Computed values

## tetragonal Ru5CrSi4 (P4/mmm)
GGA-PBEsol results
remark: not the ground state
elastic Debye temperature: 533.9 K

## (010)-oriented orthorhombic InZn2AgSr surface (Imm2), 8.7 Å film
HSE results
density of states within about 0.2 eV of the Fermi level: 0.360 states/eV per atom

## Cr (Im-3m), (311) surface, 5.5 Å film
HSE12s results
density of states within about 0.2 eV of the Fermi level: 0.630 states/eV per atom

## tetragonal Ni3Sb (I4/mmm), neutral v_Sb, 32-atom cell
r²SCAN results
mean outward shift of the defect site's first shell of neighbours: -0.070 Å
largest shift of a host atom: 0.107 Å

## AcCuTeO6 (P312)
r2SCAN+D3(BJ)-ATM results
largest spin moment on one atom: 1.032 μB

## monoclinic Al2In3NP4 (Cm)
HSE results
shortest distance between two atoms: 1.873 Å

## monoclinic Mo5Se9Te (Cm)
rev-vdW-DF2 results
remark: doubtful
mean electron effective mass: 0.60 m_e

## HfTe5, neutral v_Te (site 2 of 5) in a sheet, 30-atom cell, Hf-rich
GGA-PBEsol results
formation energy: 0.11 eV

## rhombohedral RbCl (R3m), Br_Cl (site 2 of 2), 1 in 14
ωB97X results
theoretical widest gap near the Fermi level: 10.12 eV
theoretical gap between filled and empty levels: 10.12 eV
measured: undoped RbCl (Fm-3m): band gap = 8.3 eV

## Mg4NiAu2 (R-3m), (10-10) surface, 3.9 Å film
GGA-PBEsol results
work function: 3.57 eV

## CuZnGaSe3 (Cm), (010) surface, 5.9 Å film
r2SCAN+rVV10 results
ionization energy: 5.27 eV

## ScNiAl (P-62m)
GGA-PBEsol results
volume: 15.5 Å³/atom

## cubic Pd2Li (Fd-3m), Au_Li, 1 in 8
MS-PBEl results
density of states within about 0.4 eV of the Fermi level: 0.454 states/eV per atom

## tetragonal Ni2Ru4Lu3Y3 (I4/mmm)
HSE results
density of states within about 0.4 eV of the Fermi level: 0.366 states/eV per atom
energy of mixing from Y3Ru2Ni and Lu3Ru2Ni in the P4/mmm structure: 3.445 meV/atom

## H3SBr (R3m), neutral H vacancy, 35-atom cell, from the pure elements
r2SCAN+D3(BJ) results
formation energy: 1.27 eV

## ZnMo2Ti3, (101)-cut slab, about 9 Å thick ({310} on the underlying cubic axes), with Nb for the outermost Ti
GGA-PBEsol results
work function: 3.68 eV

## trigonal TlBaO6I (P312), N_O, 1 in 18
GGA-PBEsol results
remark: doubtful
theoretical widest gap near the Fermi level: 0.742 eV

## (100)-oriented tetragonal TaP surface (I4_1md), 9.9 Å film
r²SCAN results
work function: 4.84 eV

## (110)-oriented cubic AlNi2Sc surface (Fm-3m), 4.2 Å film
MACE-MPA-0 (machine-learned potential) results
surface energy: 1.25 J/m2

## hexagonal Al3Ga2PtSc3 (P-62m), neutral Sc_Ga, 27-atom cell
r²SCAN results
remark: doubtful: the average over energy may be far from the value at the Fermi level itself, and can even change the other way
density of states within about 0.4 eV of the Fermi level: 0.442 states/eV per atom

## (110)-oriented monoclinic Fe4Mn3 surface (C2/m), 7.6 Å film
DFT-LDA results
work function: 4.98 eV

## monoclinic Cu5CoY6 (C2/m), Ni_Cu (site 2 of 3), 1 in 10
r²SCAN results
substitution energy: -0.16 eV

## (110)-oriented orthorhombic La2Sb surface (Pnma), 8.1 Å film
DFT-LDA results
density of states within about 0.2 eV of the Fermi level: 1.089 states/eV per atom

## (100)-oriented tetragonal Al2CaSe4 surface (I422), 14.9 Å film
SCAN results
remark: doubtful: it includes the strain energy of another functional's geometry
surface energy: 0.20 J/m2

## trigonal GaMnMoC (P-3m1)
PBEsol+DMFT results
largest lasting moment of a d shell in the paramagnet: 1.864 μB
largest instantaneous moment of a d shell: 2.557 μB

## rhombohedral Po3Bi2 (R-3m)
TASK results
hole mass (harmonic mean over directions): 0.071 m_e

## tetragonal Ag4Pd5 (I4/mmm)
GGA-PBEsol results
density of states within about 0.2 eV of the Fermi level: 0.540 states/eV per atom
shear modulus (Hill average): 53.18 GPa
Young's modulus (Hill average): 143.8 GPa
elastic constant C11: 249.8 GPa
elastic constant C12: 95.23 GPa
elastic constant C13: 142.7 GPa

## Y2AuCu4Ga3 (P-4m2), neutral Cu vacancy (site 1 of 3), 30-atom cell
GGA-PBEsol results
density of states within about 0.4 eV of the Fermi level: 0.554 states/eV per atom

## triclinic Sn3AsTe2 (P-1), Se_Te, 1 in 12
HSE results
remark: doubtful: it includes the strain energy of another functional's geometry
substitution energy: -0.23 eV

## monoclinic AgBrCl (P2_1/m)
r2SCAN+D4 results
formation energy: -0.51 eV/atom

## BaPtGa (P4/nmm), (100) surface, 6.9 Å film
GGA-PBEsol results
density of states within about 0.2 eV of the Fermi level: 0.628 states/eV per atom

## (110)-oriented cubic SnCaSr surface (F-43m), 10.9 Å film
HSEsol results
theoretical band gap: 0.79 eV